First-principles data

When Ba₃SSe₂ in #164 is calculated with MACE-MPA-0 (machine-learned potential), the bulk modulus is 43 GPa. We ran r2SCAN on Ag₃Cd in #221 and found that its theoretical band gap is 0.00 eV. When Zr2Pt2GaAl in P-6m2 is calculated with PET-OMat-S (machine-learned potential), the elastic constant C44 is 36.27 GPa, the Poisson's ratio (Hill average) is 0.344, the longitudinal speed of sound in a polycrystal is 4.450 km/s, the transverse speed of sound in a polycrystal is 2.173 km/s and the elastic Debye temperature is 280.6 K. We ran PBEsol on PtRhNiAl3 in P4mm and found that its volume is 13.1 Å³ per atom.